Calculated properties

[DFT-r2SCAN] CaGa2In2 (I4/mmm, No. 139): average volume per atom = 24 Å³/atom
[DFT-r2SCAN] Cu2GaSc2 (Immm, No. 71): average volume per atom = 17 Å³/atom
[DFT-r2SCAN] GeMg4Pt2Si (P-6m2, No. 187): average volume per atom = 17 Å³/atom
[DFT-r2SCAN] AuPd4V (Pmmm, No. 47): average volume per atom = 15 Å³/atom
[DFT-r2SCAN] CoHfV (Amm2, No. 38): average volume per atom = 15 Å³/atom
[DFT-r2SCAN] FeSc3Sn3 (C2/m, No. 12): average volume per atom = 22 Å³/atom
[DFT-r2SCAN] HfNi2Al5 (I4/mmm): average volume per atom = 14 Å³/atom
[DFT-r2SCAN] Ca5In4Ga (P4/mmm): average volume per atom = 28 Å³/atom
[DFT-r2SCAN] ScRhPdAl (F-43m): average volume per atom = 15 Å³/atom
[r2SCAN+rVV10] C22H26N4O4 (P-1): average volume per atom = 9 Å³/atom
[DFT-r2SCAN] Ir3MnZn2 (Cmmm, No. 65): average volume per atom = 14 Å³/atom
[r2SCAN+rVV10] AmCl6Na3 (R3, No. 146): average volume per atom = 26 Å³/atom
[DFT-r2SCAN] SrSnTa2O7 (I-4m2): average volume per atom = 15 Å³/atom
[r2SCAN+rVV10] C9H8N2 (Pc, No. 7): average volume per atom = 10 Å³/atom
[DFT-r2SCAN] NiSb2Sc (P4/nmm, No. 129): average volume per atom = 20 Å³/atom
[DFT-r2SCAN] GaMgRhZr (F-43m, No. 216): average volume per atom = 17 Å³/atom